First-principles data

Calculations on the (100) surface of NaN3 (C2/m) (17.7 Å film) with optB86b-vdW yield an electron affinity of 1.62 eV.
With r2SCAN+rVV10, we obtain for a neutral missing iron atom (v_Fe) in NiFe (R-3m, no. 166) (in the nickel-rich limit, using a cell of 32 atoms) (remark: doubtful: it includes the strain energy of another functional's geometry) an energy of formation of 1.58 eV.
With PET-OMat-S (machine-learned potential), we obtain for the (110) surface of TiNiCuZn (P4mm) (8.6 Å film) a surface energy per unit area of 1.41 J/m^2.
Calculations on ordered In0.5Ga0.5Se (R3m, no. 160) with RPBE+D3 yield a calculated largest Eg near the Fermi energy of 0.510 eV and a calculated E_LUMO − E_HOMO of 0.510 eV.
With PBEsol, we obtain for substitutional nickel on the silver site (Ni_Ag) (site 1 of 2) in Ag2O (Cmme, no. 67) (doped at 1 in 16, biaxially strained by +1.6% in the (110) plane) a cell parameter a of 6.310 Å, a b of 6.758 Å, a unit-cell parameter c of 4.794 Å, a mean distance between the dopant and its 2 nearest neighbours of 1.775 Å and a relative change in volume per atom of -2.661 %.
With PBEsol, we obtain for CsCl-type PdMg(110) surface (thickness t = 11.3 Å) a DOS within ~0.2 eV of EF of 0.387 states/eV per atom.
Calculations on Tl6TeO6(0001) surface (R-3, no. 148) (thickness t = 7.5 Å) with PBE yield a mean nearest-neighbor separation of 2.174 Å, a slab thickness between the outermost nuclei of 4.647 Å and a minimum interatomic distance of 1.952 Å.
With HSE06, we obtain for a neutral O vacancy (4-fold site) in LaBi2FeO6 (R3) (30-atom cell) a calculated E_LUMO − E_HOMO of 0.435 eV, a net μ_spin per cell of 13 μ_B and a largest atomic spin magnetic moment of 3.899 μ_B.
Calculations on Ni2Y2Ge (Immm, no. 71) with r2SCAN+rVV10 yield a calculated bandgap energy of 0.00 eV.
Calculations on a neutral missing gallium atom (v_Ga) in A15 GaMo3 (32-atom host supercell) with PBE yield a mean radial displacement of the defect's first coordination shell (positive outward) of -0.053 Å and a max. displacement of host atoms of 0.053 Å.
Calculations on Al4GeO8(001) surface (C2/m, no. 12) (thickness t = 22.7 Å) with PBEsol yield an electron affinity of 4.55 eV.
Calculations on substitutional germanium on the phosphorus site (Ge_P) (site 1 of 4) in ordered AlP0.8As0.2 (R3m, no. 160) (sublattice concentration 1/12) with MACE-MPA-0 (machine-learned potential) yield a substitutional energy of 1.87 eV.
With PBE, we obtain for SnGeSb2TeSe4 (Cm) a volume of 29.6 Å^3/atom.
With r2SCAN+rVV10, we obtain for TaCrTe4 (Pmn21, no. 31) a DOS within ~0.4 eV of EF of 0.290 states/eV per atom, a spin polarization near the Fermi level of -15.14 % and a largest atomic spin magnetic moment of 3.113 μ_B.
Calculations on Bi3SbSeTe5 (Cm, no. 8) with r2SCAN+D3(BJ) yield a directionally averaged hole effective mass (harmonic mean) of 0.077 m0.
Calculations on a neutral silver-on-tellurium antisite defect (Ag_Te) in InAgSTe (R3m, no. 160) (supercell size: 28 atoms, reference: pure elements) with PBE+D3 (remark: doubtful: it includes the strain energy of another functional's geometry) yield an energy of formation of 0.78 eV.
With r2SCAN, we obtain for substitutional tungsten on the tantalum site (W_Ta) in MoTaC2 (Imm2, no. 44) (doped with 25% tungsten) a DOS within ~0.4 eV of EF of 0.436 states/eV per atom.
Calculations on ordered Sn0.4Ge0.6Se0.4Te0.2S0.4 (Cm, no. 8) with PBEsol yield a volume of 24.4 Å^3/atom.
With HSE06@PBE, we obtain for the (001) surface of BiSeCl (Pnma) (11.7 Å film) an ionisation energy of 6.51 eV.
With SevenNet-l3i5 (machine-learned potential), we obtain for a neutral missing silicon atom (v_Si) (site 1 of 2) in YSi2TaO8 (I-4, no. 82) (supercell size: 24 atoms, reference: pure elements) an energy of formation of 12.99 eV.
Calculations on Sn8AuPt (C222, no. 21) with PET-MAD-S 1.6 (machine-learned potential) yield a min. optical phonon freq. at Γ (imag. as negative) of 45.29 cm^-1.
With LDA, we obtain for a two-dimensional (2D) nanosheet of ZrTiNTe2 (R3m, no. 160) (1-layer-thick film) (remark: doubtful) an electron work function of 4.62 eV.
With PBEsol, we obtain for Ge2N2O(010) surface (Cmc21, no. 36) (thickness t = 11.6 Å) an electron affinity of 4.90 eV.
With PBEsol, we obtain for ReW4(0001) surface (R-3m, no. 166) (thickness t = 13.6 Å) a DOS within ~0.2 eV of EF of 0.557 states/eV per atom.